At the DFT-PBEsol level, In₅GaS₈ [#82] shows a formation energy of -0.5 eV per atom.
At the r2SCAN+SOC level, HfSnGe₂O₈ [#65] shows a theoretical band gap of 2.6 eV.
According to SevenNet-l3i5 (machine-learned potential), SrCaHf2O6 [Pmc21] (remark: without LO-TO splitting) has a highest zone-center phonon of 774 cm⁻¹.
According to DFT-HSE06, Al₃PAs₂ [#156] (ε_[1-100] = +2%, uniaxial) has a theoretical smallest direct gap of 2.859 eV.
At the DFT-r2SCAN level, Sr₆SeSTe₄ [#12] (remark: doubtful) shows an electron effective mass of 0.38 electron masses.
At the DFT-HSE06 level, Zr₃CuZn₂ [#123] shows a bulk modulus of 112 GPa.
At the vdW-DF-cx level, KTl₂NbSe₄ [#121] shows a volume of 31 Å³ per atom.
At the DFT-r2SCAN level, Mg₂ZnC₃N₆ [#12] (P = 4 GPa) shows a volume of 10 Å³ per atom.